First-principles data

r2SCAN predicts that Cd4S3Te in Cm has a min. optical phonon freq. at Γ (imag. as negative) of 31.01 cm^-1. r2SCAN gives NiPtCo4 in P6/mmm (under 12 GPa) (remark: without LO-TO splitting) a maximum zone-center phonon frequency (no LO-TO splitting) of 316 cm^-1. r²SCAN+rVV10 gives Ni2InF8 in C2/m (remark: not the ground state) a ⟨d⟩ from the Ni site to its 4 NNs of 1.903 angstrom. MACE-MPA-0 (machine-learned potential) gives Zn4CuAg in P4/mmm an enthalpy of formation of 0.08 eV atom⁻¹. PET-OMat-S (machine-learned potential) predicts that In2NiCu in P4/mmm has a C44 of 38.81 GPa, a Poisson's ratio from the Hill-averaged bulk and shear moduli of 0.386, a vL (polycrystal) of 3.753 km s⁻¹, an aggregate shear-wave velocity VS of 1.619 km s⁻¹ and a ΘD (elastic) of 214.8 K. r²SCAN0 predicts that chalcopyrite copper gallium telluride in I-42d has a calculated direct gap Eg,dir of 2.317 eV. In experiments on it, the band gap is 1.23 eV (chalcopyrite). r2SCAN predicts that FeIrTiGe in I-4m2 (remark: without LO-TO splitting) has a maximum zone-center phonon frequency (no LO-TO splitting) of 280 cm^-1. PBEsol predicts that Y4SbS3 in I4/mmm has a volume of 22.6 Å³ per atom. AK13 gives BeCd2S2Te in I-4m2 a calculated E_gap of 1.99 eV. PET-OMAD-S (machine-learned potential) gives Ti3N2O3 in Cmcm a volume of 11.3 Å³ per atom. HSE06 predicts that Au7V in Fm-3m has a calculated E_gap of 0.00 eV. MS-PBEl gives GeSn2 in P3m1 (+4.5% uniaxial strain parallel to [0001]) a DOS within ~0.4 eV of EF of 0.164 states/eV per atom. PBEsol predicts that Co5NbTi4 in P4/mmm (under 4.5 GPa) has a total magnetic moment per atom of 0.16 μB per atom. HSEsol gives SnPt2Zr2Si in R3m a calculated E_gap of 1.42 eV. PBEsol predicts that Cs2Be2Br5Cl in Cm has a volume of 32.4 Å³ per atom. LDA predicts that Mo2Ru4AgAl in R-3m has a DOS within ~0.2 eV of EF of 0.348 states/eV per atom. PBEsol gives Ga3Ni2Co in P4/mmm (under 6 GPa) a DOS within ~0.2 eV of EF of 0.533 states/eV per atom. r2SCAN predicts that Na3TeO3F3 in R3 (under 12 GPa) (remark: without LO-TO splitting) has a maximum zone-center phonon frequency (no LO-TO splitting) of 855 cm^-1. r2SCAN predicts that Cu2NiCo in I-4m2 (remark: without LO-TO splitting) has a maximum zone-center phonon frequency (no LO-TO splitting) of 276 cm^-1. r2SCAN gives rhombohedral perovskite lanthanum aluminate (+1.6% uniaxial strain parallel to [0001]) an avg. transverse strain εT of -0.293 %. AM05 predicts that B6Si in R-3m has a DOS within ~0.4 eV of EF of 0.135 states/eV per atom. vdW-DF-cx gives ReBa2KO6 in Fm-3m a volume of 16.0 Å³ per atom. r2SCAN gives PbVO2H in P4/mmm (remark: not the ground state) a total magnetic moment per atom of 0.40 μB per atom. PBEsol gives CsRbZnS in F-43m a min. optical phonon freq. at Γ (imag. as negative) of 56.39 cm^-1, a one-third of the trace of the high-frequency dielectric tensor of 6.594, a directionally averaged long-wavelength refractive index of 2.568 and a birefringence (ne − no) of 0.000.